{"formula": "Pd2PtB2 (palladium platinum boride)", "sg": "C2, no. 5", "xc": "revTPSS", "near-Fermi-level density of states (DOS, window half-width ≈ 0.2 eV) [states/eV per atom]": 0.145}
{"formula": "V2CrS4Se2", "sg": "P3m1", "xc": "rMS-RPBEl", "near-Fermi-level density of states (DOS, window half-width ≈ 0.2 eV) [states/eV per atom]": 0.245, "spin polarisation near the Fermi level [%]": -34.68, "maximum site-projected spin moment [Bohr magnetons]": 0.962}
{"formula": "Zr2TiMg3", "sg": "P4/mmm", "xc": "r2SCAN meta-GGA", "near-Fermi-level density of states (DOS, window half-width ≈ 0.2 eV) [states/eV per atom]": 0.641}
{"formula": "Ge3Sn2C3", "sg": "P-6m2", "xc": "MVS", "near-Fermi-level density of states (DOS, window half-width ≈ 0.2 eV) [states/eV per atom]": 0.274}
{"formula": "V3NiS6 (vanadium nickel sulfide)", "sg": "R-3, no. 148", "xc": "DFT (PBEsol)", "near-Fermi-level density of states (DOS, window half-width ≈ 0.2 eV) [states/eV per atom]": 0.776, "spin polarisation near the Fermi level [%]": 2.01, "maximum site-projected spin moment [Bohr magnetons]": 0.354}
{"formula": "Ti-Ag-Al compound Ti2Ag3Al3", "sg": "Pmmm, no. 47", "case": "same cell size and shape as Ti2Zn3Al3", "xc": "DFT-LDA", "near-Fermi-level density of states (DOS, window half-width ≈ 0.2 eV) [states/eV per atom]": 0.712}
{"formula": "Mo2HfVN4 (molybdenum hafnium vanadium nitride)", "sg": "R3m, no. 160", "xc": "r2SCAN meta-GGA", "near-Fermi-level density of states (DOS, window half-width ≈ 0.2 eV) [states/eV per atom]": 0.324, "spin polarisation near the Fermi level [%]": -18.81, "maximum site-projected spin moment [Bohr magnetons]": 1.351}
{"formula": "Sc2In2Se3Te3", "sg": "Pm, no. 6", "case": "P = 4 GPa", "xc": "r2SCAN meta-GGA", "near-Fermi-level density of states (DOS, window half-width ≈ 0.2 eV) [states/eV per atom]": 0.260}
{"formula": "Cr3B4 (chromium boride)", "sg": "Immm, no. 71", "case": "-2.4% [001] uniaxial strain, lateral dimensions fixed", "xc": "v2-sregTM", "near-Fermi-level density of states (DOS, window half-width ≈ 0.2 eV) [states/eV per atom]": 0.646}
{"formula": "AlP (aluminum phosphide)", "sg": "P63/mmc, no. 194", "xc": "SG4", "near-Fermi-level density of states (DOS, window half-width ≈ 0.2 eV) [states/eV per atom]": 0.175, "average Fermi velocity [10⁵ m/s]": 4.414}
{"formula": "ZrTi2Si2 (zirconium titanium silicide)", "sg": "P4/mbm, no. 127", "case": "-2% [001] uniaxial strain", "xc": "OFR2", "near-Fermi-level density of states (DOS, window half-width ≈ 0.2 eV) [states/eV per atom]": 0.776}
{"formula": "rutile WO2", "sg": "P42/mnm", "case": "-0.5% biaxial strain in the (100) plane", "xc": "DFT (PBEsol)", "near-Fermi-level density of states (DOS, window half-width ≈ 0.2 eV) [states/eV per atom]": 0.283, "energy relative to the unstrained structure [meV/atom]": 0.710, "mean in-plane stress σ_∥ (positive = tensile) [GPa]": -1.910}
{"formula": "Mo-Co-Cu compound MoCoCu2", "sg": "P4/mmm, no. 123", "case": "same cell size and shape as MoCoNi2", "xc": "MS1", "near-Fermi-level density of states (DOS, window half-width ≈ 0.2 eV) [states/eV per atom]": 1.077, "average Fermi velocity [10⁵ m/s]": 2.230, "spin polarisation near the Fermi level [%]": 28.23, "maximum site-projected spin moment [Bohr magnetons]": 1.852}
{"formula": "La-Au-Ga compound LaAuGa6", "sg": "P4/mmm, no. 123", "xc": "MS2", "near-Fermi-level density of states (DOS, window half-width ≈ 0.2 eV) [states/eV per atom]": 0.270}
{"formula": "Cr4BC", "sg": "I422, no. 97", "case": "ε_biax = +1.6% in the (001) plane, all other strains zero", "xc": "r2SCAN meta-GGA", "near-Fermi-level density of states (DOS, window half-width ≈ 0.2 eV) [states/eV per atom]": 0.803, "mean in-plane stress σ_∥ (positive = tensile) [GPa]": 11.69}
{"formula": "ordered Ge0.5Si3.5C", "sg": "R3m, no. 160", "case": "ε_biax = -1.5% in the (11-20) plane, all other strains zero", "xc": "r2SCAN meta-GGA", "near-Fermi-level density of states (DOS, window half-width ≈ 0.2 eV) [states/eV per atom]": 0.070, "energy relative to the unstrained structure [meV/atom]": 7.277, "mean in-plane stress σ_∥ (positive = tensile) [GPa]": -4.793}